1. FeNi2Te4 [C2/m], at 10 GPa: N12 computed bandgap energy 0.0 eV
2. CoNi5Al2 [I4/mmm]: DFT (r2SCAN) E_form -0.4 eV/atom
3. MnIrPtAl [F-43m]: DFT (r2SCAN) E_form -0.8 eV/atom
4. NbMo2Al9 [Fmmm]: DFT (r2SCAN) density ρ 4.809 g/cm3, average nearest-neighbor distance 2.664 Å, unit-cell parameter a 5.370 Å, lattice parameter b 8.404 Å, unit cell dimension c 16.15 Å, mean Nb–neighbor distance (12 nearest neighbors) 2.797 Å
5. thortveitite-type Sc2Si2O7, -3% biaxial strain in the (100) plane: DFT (PBEsol) softest optical mode frequency at q = 0 (negative if unstable) 131.1 cm⁻¹, ε∞ (isotropic average) 3.631, orientationally averaged refractive index in the long-wavelength limit 1.906 [expt.: unstrained Sc2Si2O7 (thortveitite, C2/m): refractive index 1.809 (single crystal, at 589 nm, greatest principal value)]
6. CdHgBe5S7 [R3m]: DFT (PBEsol) (remark: without LO-TO splitting) maximum zone-center phonon frequency (no LO-TO splitting) 654 cm⁻¹
7. MgCuPdZn [F-43m]: WC E_form -0.4 eV/atom
8. NbMoRuPt [Pmmm]: DFT (PBEsol) softest optical mode frequency at q = 0 (negative if unstable) 122.1 cm⁻¹, λep 0.515, electronic mean free path at room temperature 7.105 nm